First-principles data

## gaseous SiH3(NHMe), name: (methylamino)silane
ωB97X-D3(BJ) results
distance from central Si to ligand H: 1.485 Å
Si–N distance: 1.718 Å
smallest H–Si–H bond angle: 107 °
widest H–Si–H angle: 111 °
smallest ∠(H–Si–N): 108 °
largest ∠H–Si–N: 115 °

## intermediate in the aqueous cleavage of the Si-H bond of Si(SiH3)(CH3)(OH)-H (a cluster model of silicon with carbon) by OH⁻, 3 further explicit waters, etchant at 1 mol/L, associative path; at this point: adduct
B3LYP-D4/C-PCM results
d(Si–H) for the bond to the leaving group: 1.493 Å

## SiH<sub>2</sub>F-H in water, before any attack on the bond shown by the dash
B3LYP-D4/C-PCM results
d(Si–H) for the bond to the leaving group: 1.477 Å

## the gas-phase oxidative addition RhCl(PF3)2 + SiH4 → RhH(SiH3)Cl(PF3)2
ωB97X-D3(BJ) results
product Si-H distance for the bond that was broken: 2.03 Å
MBO of the broken Si–H bond in the product: 0.22
Rh–Si internuclear separation for the product's new bond: 2.30 Å
Mayer bond index for the Rh-Si bond formed in the product: 0.95
Rh–H internuclear separation for the product's new bond: 1.57 Å
Mayer bond index for the Rh-H bond formed in the product: 0.73